Computed values

Lu5Zr3Ni16As12 in P-62m by r2SCAN => average Bader volume of Lu 14.2 Å^3, average Bader volume of Zr 13.0 Å^3, average Bader volume of Ni 12.7 Å^3, average Bader volume of As 18.3 Å^3
ScInWO6 in P-31c by r2SCAN => cell volume per atom 11.9 Å³/atom
CaCu2 in P6/mmm by r2SCAN => Cu–Cu nearest-neighbor distance 2.40 Å, minimum calcium–copper bond distance d_min 3.08 Å
Y2Cu2O5 in Pna2_1 by r²SCAN shifted to the HSE06 gap => refractive index n along [100] at λ = 589 nm 2.05, index of refraction along b at a wavelength of 589 nm 1.95, n (E ∥ c, λ = 589 nm) 2.04
NbGaAl in Cmcm by r2SCAN => Nb 4d PDOS per atom integrated over occupied states 4.4, centroid of the occupied Nb 4d PDOS (E_F = 0) -2.12 eV, Ga 4s PDOS per atom integrated over occupied states 1.0, centroid of the occupied Ga 4s PDOS (E_F = 0) -6.70 eV, Ga 4p PDOS per atom integrated over occupied states 2.1, centroid of the occupied Ga 4p PDOS (E_F = 0) -3.35 eV
VCoNi2 in I-4m2 by r2SCAN => plasma frequency 3.95 eV, root-mean-square Fermi velocity 3.08 ×10⁵ m/s, figure of merit ρ_0λ 11.0 ×10⁻¹⁶ Ω m², minimum unscreened plasma frequency 3.81 eV, maximum plasma energy ħω_p 4.01 eV, ρλ along the most favorable axis 10.7 ×10⁻¹⁶ Ω m²
Ca2MgAg3Sn4 in P-4m2 by r2SCAN => DOS(E_F) 0.32 per eV per atom
Cs2PaNpSe6 in Fm-3m by r²SCAN+rVV10 => minimum protactinium–selenium bond distance d_min 2.74 Å, minimum neptunium–selenium bond distance d_min 2.77 Å, minimum cesium–selenium bond distance d_min 3.89 Å
HoMoO4F in P2_1/c by r2SCAN => elastic constant C44 39.0 GPa, elastic constant C55 43.7 GPa, elastic constant C66 41.4 GPa, elastic constant C15 -2.5 GPa, elastic constant C25 4.2 GPa, elastic constant C35 -12.2 GPa
NiGa2O4 in R3m by r²SCAN+U => Néel temperature T_N 39 K, MFA critical temperature T_c 69 K, Curie–Weiss θ -90 K, energy width of the spin-wave spectrum 19 meV, maximum magnon velocity 5.1 km/s
RhRuF6 in R-3 by r2SCAN => pressure derivative of the band gap -4.3 meV/GPa, computed band-gap deformation potential dE_g/d ln V 0.25 eV, computed a_V (lowest direct gap) 0.19 eV, normalized volume derivative of the magnetic moment, (V/M)(dM/dV) 0.35, bulk modulus 58.9 GPa
ZnTeI in C2/m by r²SCAN+rVV10 => hole effective mass along b 0.21 m_0, m_h* at 14° from [101] 1.2 m_0, m_h* at 15° from [10−1] 3.3 m_0